Calculations on the cleavage of the In–P bond by aqueous OH⁻ in the In(OH)$_2$(H$_2$O)-PH$_2$ cluster model of InP (+1 explicit H2O, [etchant] = 1 M, hydrolytic route) with r2SCAN-D4/SMD//B3LYP-D4 (remark: this method missed its lab check; the change with temperature is unreliable; the metal has fewer neighbors than in many solids, so may react far more easily than its film; the metal may hold too few waters; with so few waters the barrier may be far off; ωB97M-V's barriers on metals are below measured ones) yield a log10 k (Eyring, per bond, k in s⁻¹, 80 °C, 1 M etchant) of -2.3.

With binary-encounter-Bethe (BEB) theory on G0W0 levels//ωB97X-D3(BJ), we obtain for gaseous SbH2Et (name: ethyldihydridoantimony) (remark: not checked against measurements) a total electron-impact ionization cross section at 10 eV of 0.213 Å², a total electron-impact ionization cross section at 12 eV of 0.857 Å², a total electron-impact ionization cross section at 15 eV of 2.53 Å², a total electron-impact ionization cross section at 20 eV of 5.46 Å², a total electron-impact ionization cross section at 30 eV of 9.28 Å² and a total electron-impact ionization cross section at 50 eV of 11.7 Å².

Calculations on the etch step (*O)SnF3 + HF(g) → *OH + SnF4(g) (HF breaking the last Sn-O back bond; once the site has reacted with 2 HF; Sn in place of the reacting Si atom; the site also has a dative bond to *OH) on α-cristobalite SiO$_2$(101) surface with 4.9 single silanols/nm² (A$_{cell}$ = 1.63 nm²) with transition-state theory on rev-vdW-DF2//r2SCAN+rVV10 (remark: r2SCAN+rVV10 missed its lab check on barriers; the products lie above the transition state) yield a log10(r/s⁻¹) for barrier crossing per vacant site from the gas at 1 Torr and 25 °C of -2.0, a log10(r/s⁻¹) for barrier crossing per vacant site from the gas at 1 Torr and 250 °C of -0.2, a log10(r/s⁻¹) for barrier crossing per vacant site from the gas at 1 Torr and 600 °C of 0.9, a log10(k/s⁻¹) for barrier crossing from the adsorbed state at 25 °C of -1.5, a log10(k/s⁻¹) for barrier crossing from the adsorbed state at 250 °C of 4.5 and a log10(k/s⁻¹) for barrier crossing from the adsorbed state at 600 °C of 7.7.

Calculations on an ordered monolayer of the phosphonic acid C6H2F5O3P (R-PO(OH)2 → RPO3H* + ½ H2, R = pentafluorophenyl) on Ag(111) (clean surface) (2-molecule cell, 3.47 molecules/nm²) with r2SCAN+rVV10 on rev-vdW-DF2 geometries (remark: not checked against measurements) yield a SAM formation energy per molecule vs the unfunctionalized surface and gas-phase precursor (negative if exothermic) of -1.84 eV and a Φ$_{bare}$ of 4.52 eV.

Calculations on a gallium–carbon defect pair (Ga$_{Si}$–C$_{i}$) in 4H-SiC (space group No. 186) (4H polytype, charge -1, on the Si site with 4 C at 1.88 to 1.89 Å and the C site with 4 Si at 1.88 to 1.90 Å, atom: Ga with 5 C at 1.97 to 2.15 Å, part of the defect) with HSE06 ΔSCF on r2SCAN geometries (remark: such values missed their lab check, which had only other elements) yield a Ga 2p XPS chemical shift vs. Ga on the Si site (q = -1) of 0.61 eV.

Calculations on a single Mo adatom at an A step (with a square microfacet) of Mg(0001) with r2SCAN+rVV10 (remark: this method missed its lab check on metal adatoms; one such structure, met by chance) yield an E$_{ads}$ relative to the isolated atom, incorporated or surface-restructured configuration of -3.691 eV.

With HISS, we obtain for one F atom replacing one O atom in amorphous In-Ga-Zn oxide (In:Ga:Zn atomic ratio 1:1:2) (mean of the values at the individual sites) (remark: a learned potential made the glass; not checked against measurements) a Fermi level, counted upwards from the conduction band minimum, at which the ion takes two electrons and parts into a neutral O vacancy and a distant ion (charge +1) of 0.03 eV.

Calculations on an O atom (bonded to 3 Ga; 3.86 Å from the defect) (the lower in coupling of 2 such) at an O vacancy (charge 0; the missing O was bonded to 3 Ga; nearest metals Ga at 1.5 Å, Ga at 1.7 Å, Ga at 2.9 Å, Ga at 3.0 Å and Zn at 3.5 Å) in a-GaZnO (Ga:Zn = 5:1) with DFT (r2SCAN) (remark: such values missed their lab check; a learned potential made the glass) yield a ¹⁷O C_Q of 4.70 MHz and a η (EFG) of 0.74.

Calculations on a tellurium substitutional on oxygen in monoclinic HfO$_2$ (space group No. 14) (charge +1, spin 1/2, on the O site with 3 Hf at a mean 2.08 Å, about C1 symmetry, nucleus: O with 3 Hf at 2.09 to 2.34 Å, 2.43 Å from the atom with the most spin) with hybrid DFT (HSE06) (remark: this charge is never the stable one) yield an isotropic ¹⁷O hyperfine constant A$_{iso}$ of -51.0 MHz, an anisotropic part b of the ¹⁷O hyperfine interaction (A∥ = a$_{iso}$ + 2b) of -22.6 MHz, a ¹⁷O C$_Q$ of 1.70 MHz, a quadrupole asymmetry parameter of 0.13, a Voronoi atomic spin population ρ of 0.138 electrons and an atomic s spin population ρ$_s$ (PAW sphere) of 0.007 electrons.

Calculations on polar orthorhombic (Pca21) HfO2 with Sr on 6.25% of the cation sites and compensating vacancies on 3.12% of the O sites ((111) film at -2% biaxial strain, one quasi-random Hf30Sr2O62 cell, lowest unconstrained path found for polarization reversal in 32 formula units) with HSE06 on r2SCAN+rVV10 geometries yield a calculated band-gap energy (at the transition state) of 5.64 eV.

With r2SCAN+rVV10, we obtain for an unsupported (0001) film of hexagonal (P-3m1) La$_2$O$_3$, 6 cation layers thick (indexed on a 3.9 × 3.9 × 6.1 Å cell, 2×2 cell, bare, doped with 1 Si for La and 1 N for O per 53 Å² cell, dopants in the middle layers) (remark: not checked against measurements) an average change in bond vectors upon doping, cation layer 1 counted inward from the surface, mean over both sides of 0.17 Å, an average change in bond vectors upon doping, cation layer 2 counted inward from the surface, mean over both sides of 0.19 Å and an average change in bond vectors upon doping, cation layer 3 counted inward from the surface, mean over both sides of 0.39 Å.

Calculations on Ta substituting for Ti at the (131) twin boundary in C54 TiSi2 (2.74 solute atoms per nm², with a the shortest axis and c the longest) with DFT (r2SCAN) (remark: the solute's site lies off the boundary plane) yield a nearest-neighbor Ta-Si distance (shortest) of 2.58 Å, a nearest-neighbor Ta-Ti distance (shortest) of 3.15 Å, a Bader charge on the tantalum solute of 0.90 e and a change in grain boundary normal expansion with respect to the clean boundary of 0.03 Å.

With ωB97M-V/SMD//B3LYP-D4, we obtain for the TS1 structure for attack of HF on Al(OH)F(H$_2$O)-NHAl(OH)$_2$(H$_2$O) (a molecular model of AlN) leading to Al–N cleavage in water (3 further explicit waters, etchant at 1 mol/L, a path on which the metal first binds the new group; at this point: Al-F forms) an Al(central)–N(leaving) Wiberg index of 0.48, an intrinsic atomic orbital (IAO) charge on the Al center of 1.53 e, a leaving N atom charge (IAO) of -1.04 e and a Wiberg bond index of the forming Al–F bond of 0.14.

Calculations on the nearest metal to an H on metal at an O vacancy holding two H (charge +2) in In-Ga-Zn oxide (amorphous, 2:1:3 metal atomic ratio) with r2SCAN ΔSCF (remark: not checked against measurements; a learned potential made the glass; some sites include a lasting rearrangement of the glass) yield an In 3d ΔBE spread (1σ over the 4 selected sites that are In) of 0.14 eV.

Calculations on a Zn atom (neighbours O at 1.96, 2.05, 2.12 and 2.30 Å; H at 1.74 Å; nearest metal Zn at 2.82 Å; 1.74 Å from the defect) at an O vacancy holding one H (charge +1; as H on metal; the missing O was bonded to 2 In and 1 Zn; nearest metals Zn at 1.9 Å, In at 2.2 Å, In at 2.5 Å, Zn at 3.2 Å and In at 3.2 Å) in a-InZnO (In:Zn = 5:1) with r2SCAN ΔSCF (remark: not checked against measurements; a learned potential made the glass; without the cell's charged background, about 0.2 eV higher per unit of positive charge) yield a Zn 2p core-level binding energy shift relative to the Zn average in the defect-free film of 0.48 eV.

With r2SCAN+rVV10, we obtain for ZrO$_2$ in the polar orthorhombic Pca2_1 structure with N substituted on 3.12% and H on 3.12% of the anion sites (Zr$_{32}$O$_{60}$N$_2$H$_2$ cell at zero stress, coherent polarization reversal along the Pbcm pathway, O ions moving across the cation planes) (remark: this method missed its lab check; real films switch at far lower fields) a forward intrinsic coercive field (maximum-slope estimate from the switching path) of 14.5 MV/cm and an intrinsic coercive field from the maximum slope of the switching path, backward of 14.0 MV/cm.